Task: estimate the DFT-r2SCAN result for HfB in Cmcm (no spin).
Answer: formation energy -0.78 eV/atom
Measurements on HfB (phase not stated) find a formation enthalpy of -47 kcal/mol (298 K).

Task: estimate the r2SCAN+U result for Cu₁₆ScIn₇O₃₂ in C2, #5.
Answer: volume per atom 10.3 Å³/atom

Task: estimate the DFT-r2SCAN result for Y₂MgGe₂ in Cmmm, #65.
Answer: average vacancy-set energy 1.52 eV

Task: estimate the r2SCAN+rVV10 result for the (100) surface of MgHg3Te4 in P-43m.
Answer: surface energy per unit area 0.23 J/m2

Task: estimate the evGW0 result for BaSr₂O₃ in P3̄m1, #164.
Answer: calculated electronic band gap 5.09 eV

Q: What does DFT-r2SCAN give for a (116)-oriented Ba₂Pd₃P₃ surface in Immm, #71?
A: The r2SCAN molecular adsorption energy of H₂S is -0.72 eV.

Q: What does DFT-r2SCAN give for Mn₅Al in Cmmm, #65 (remark: the magnetic order is undecided)?
A: The maximum local magnetic moment is 3.70 μB, the magnetic polarization J is 0.28 T and the absolute DOS spin polarization at E_F is 12 %.

Q: What does DFT-PBEsol give for a (112̄0)-oriented BaCu₄As₂ surface in R3̄m, #166?
A: The surface energy per unit area is 0.81 J/m2.